Simulation summary

Mg2CdPr (space group Fm-3m) / MACE-MPA-0 (machine-learned potential) / volume: 24.1 Å³/atom
barium tin fluoride (BaSnF4), sheet / PBEsol / calculated widest gap near the Fermi level: 4.122 eV / calculated gap between filled and empty levels: 4.122 eV